DFT results

LiSc2Ru in Fm-3m / isotropic Eliashberg theory in PBEsol / isotropic Eliashberg T_c: 0.1 K
LiScAl6 in Fm-3m / isotropic Eliashberg theory in PBEsol / isotropic Eliashberg T_c: 0.1 K
cubic Laves phase lanthanum dialuminide in Fd-3m / isotropic Eliashberg theory in r2SCAN / isotropic Eliashberg T_c: 3.1 K; vs measured: superconducting temperature 3.23 K
ThZrP2 in R-3m / isotropic Eliashberg theory in PBEsol / isotropic Eliashberg T_c: 0.0 K
ordered Zr0.5Ti0.5N in R-3m / isotropic Eliashberg theory in PBEsol / isotropic Eliashberg T_c: 9.0 K
LiTi2Mo in Fm-3m / isotropic Eliashberg theory in PBEsol / isotropic Eliashberg T_c: 0.5 K
Pt3Bi2 in R-3m / isotropic Eliashberg theory in PBEsol / isotropic Eliashberg T_c: 0.0 K
zirconium silicon sulfide in P4/nmm / isotropic Eliashberg theory in PBEsol / isotropic Eliashberg T_c: 0.0 K